Simulation summary

TbB2 (P6/mmm, No. 191) / LDA+U / net magnetic moment μ: 2.11 Bohr magnetons per atom
FeRhNi2(100) slab (I4/mmm, No. 139), slab thickness = 8.9 Å / HSE06 / net magnetic moment μ: 1.52 Bohr magnetons per atom
HfVSnS6 (Cm, No. 8) / r²SCAN+D3(BJ) / net magnetic moment μ: 0.11 Bohr magnetons per atom
Ca2RhF8(001) slab (C2/m, No. 12), slab thickness = 8.5 Å / r²SCAN+D3(BJ) / net magnetic moment μ: 0.09 Bohr magnetons per atom
MnHfSb2 (P-3m1), (10-10) surface, 13.7 Å film / PBEsol / net magnetic moment μ: 0.87 Bohr magnetons per atom
FePt4Pd (P4/mmm), (110) surface, 7.7 Å film / r2SCAN / net magnetic moment μ: 0.78 Bohr magnetons per atom
CrFe2Al (P4/mmm, No. 123) / LDA / net magnetic moment μ: 0.00 Bohr magnetons per atom; vs expt.: CrFe2Al (L2_1, Fm-3m): saturation moment per atom = 0.417 μB
MnIrCoPb (Imm2, No. 44) / r2SCAN / net magnetic moment μ: 1.32 Bohr magnetons per atom